monoclinic zirconia, Cᵢ center, charge +1, spin 1/2, about C1 symmetry, nucleus: O with 3 Zr at 2.02 to 2.13 Å, 2.56 Å from the atom with the most spin by HSE06 hybrid DFT (remark: this charge is never the stable one) => principal ¹⁷O hyperfine value (smallest in size) -4.84 MHz, principal ¹⁷O hyperfine value (middle in size) -5.29 MHz, principal ¹⁷O hyperfine value (largest in size) -11.9 MHz, core-polarization part of the isotropic ¹⁷O hyperfine coupling 1.63 MHz
bare TiN(100) surface, C atom (bonded to H and 2 C; one of 5 alike) of intact adsorbed aniline, at a coverage of 0.86/nm² by RPBE ΔSCF on r2SCAN+rVV10 geometries (remark: its lab check passed, but had no case like this) => core-level C 1s binding energy (from the Fermi level, calibrated to one measured line) 285.08 eV
amorphous In-Ga-Zn oxide (In:Ga:Zn = 3:1:1), O atom (bonded to 1 In, 1 Ga and 2 Zn; 2.34 Å from the defect) at an O vacancy holding two H (charge 0; as two H on metals; the missing O was bonded to 3 In and 1 Ga; nearest metals Ga at 1.8 Å, In at 2.3 Å, In at 2.7 Å, In at 2.7 Å and In at 3.4 Å) by r2SCAN meta-GGA (remark: not checked against measurements; a learned potential made the glass; with the core hole its sign may differ) => initial-state O 1s binding-energy shift (relative to its element's mean in the defect-free film) -0.14 eV, initial-state O 1s binding-energy shift (relative to the same atom without the defect) -0.13 eV
dissociation step *CCO → *CO + *C on the (111) facet of Mo by harmonic transition-state theory on optB88-vdW//rev-vdW-DF2 (remark: the same calculation in rev-vdW-DF2 missed its lab check on barriers) => log10 of the forward rate constant in s⁻¹ (200 °C) 6.2, log10 of the forward rate constant in s⁻¹ (300 °C) 7.4, log10 of the forward rate constant in s⁻¹ (400 °C) 8.3, log10 of the backward rate constant in s⁻¹ (300 °C, per site at unit coverages) 11.2
hexagonal silicon carbide (SiC) in P6₃mc, #186, 4H structure, tensile strain applied along [101̄1], other strain components free to relax by r2SCAN meta-GGA => transverse strain (perpendicular to the load and to [-12-10], at 1% tensile strain) -0.2 %, transverse strain (perpendicular to the load and to [-12-10], at 2.5% tensile strain) -0.5 %, transverse strain (perpendicular to the load and to [-12-10], at 5% tensile strain) -1.1 %, transverse strain (perpendicular to the load and to [-12-10], at 7.5% tensile strain) -1.6 %, transverse strain (perpendicular to the load and to [-12-10], at 10% tensile strain) -2.2 %, transverse strain (perpendicular to the load and to [-12-10], at 12.5% tensile strain) -2.7 %
N2 adsorbed on Si-terminated ZrSi2(021) (axes c < a < b) by rev-vdW-DF2 => shortest bond from adsorbate N to surface Zr 2.35 Å, N-N bond length within the adsorbate 1.11 Å
silicon-I, In_Si center by DD-RSH-CAM => distance from the In atom to its nearest neighbour, Si (charge -1) 2.51 Å, displacement of the In atom from the lattice site (charge -1) 0.01 Å
near-interface V_N in a SiO₂/Si₃N₄ stack, 2.4 Å deep in the a-Si₃N₄ layer measured from interface 2, bonded to 3 Si by HSE06 hybrid DFT (remark: one site in one model; this method missed its lab check) => effective correlation energy U (charge 0) 0.40 eV
germanium (100) surface (2×1) whose dimers each carry one hydrogen atom and one OH group, with all the groups on the same side of the row, N atom (in C6H18HfN3; bonded to 2 C and Hf; one of 3 alike) of the adsorbed product of the step O-H* + Hf(NMe2)4 → O-Hf(NMe2)3* + HNMe2, at a coverage of 0.78/nm² by HSE06 ΔSCF on r2SCAN+rVV10 geometries (remark: not checked against measurements; the product may have lower forms) => core-level N 1s binding-energy shift (relative to N bonded to 2 C and Hf in gaseous Hf(NMe2)4) -0.39 eV
reaction Rh(EtCp)(CO)2* + O* → Rh(cyclo[C(CHCH3)CHCHCHCH])(CO)2* + OH* on Rh(111) by RPBE//rev-vdW-DF2 (remark: the barrier may be too low, as DFT didn't follow the whole path) => activation barrier from the separately adsorbed reactants 1.02 eV
aqueous ligand substitution [VO₂(OH)₂]⁻ + HF → [VO₂F(OH)]⁻ + H₂O by ωB97M-V/SMD//B3LYP-D4 with 12 explicit outer waters plus a DLPNO-CCSD(T) correction found without them (remark: not checked against measurements, and ωB97M-V/SMD's mean absolute error on binding constants is 1.8 log units; a large T1 diagnostic) => log10 of the equilibrium constant at 25 °C 3.8
amorphous InGaZnO4, O atom (bonded to 2 In and 2 Zn; 3.86 Å from the defect) at an O vacancy holding one H (charge -1; as H on metal; the missing O was bonded to 1 In, 1 Ga and 1 Zn; nearest metals Zn at 2.0 Å, In at 2.1 Å, Ga at 2.2 Å, Ga at 2.6 Å and Ga at 2.9 Å) by LAK on r2SCAN geometries (remark: such values missed their lab check; a learned potential made the glass; it may ionize in a larger cell; metals trap two of the electrons, and in HSE06 such forms are almost never as stable as charge +1) => quadrupole coupling C_Q of ¹⁷O -2.50 MHz
S substituting for Ti at the (131) twin boundary in C54 TiSi2, substituting for Ti on the boundary plane, one solute atom per 0.73 nm², with a the shortest axis and c the longest by r2SCAN meta-GGA (remark: not checked against measurements; the solute relaxes over 1 Å off that site) => segregation energy from a substitutional site in bulk TiSi2 (negative if bound) -0.09 eV
formation of CoH(tmeda)Cl and SiH₃SiH₂Cl from Co(tmeda)Cl₂ and Si₂H₆ by gas-phase ligand exchange, tmeda: tetramethylethylenediamine by PBE0-D3(BJ)//ωB97X-D3(BJ) (remark: not checked against measurements; the saddle lies below the separated products) => activation enthalpy at 298 K (from separated reactants, quartet path) 88.0 kJ/mol
hydroxylated m-HfO₂(1̄11) with 2.3 terminal and 2.3 bridging OH groups per nm², band of the umbrella of CH3 bonded to O (3 modes per cell) at the reacting site after the step O-H* + Hf(OMe)4 → O-Hf(OMe)3* + MeOH, A_cell = 1.3 nm² by DFT (PBEsol) (remark: not checked against measurements; the product may have lower forms) => infrared intensity (per cell, field normal to the surface) 1.9 km/mol
gas-phase reaction Al(C2H5)F2 → AlF2 + C2H5 by RPBE//PBE0-D3(BJ) (remark: not checked against measurements) => reaction enthalpy at 298 K 284.9 kJ/mol